Computed values

Within SG4, In8O8Te3S [P4/mmm] is found to have a density of states within about 0.4 eV of the Fermi level of 0.225 states/eV per atom.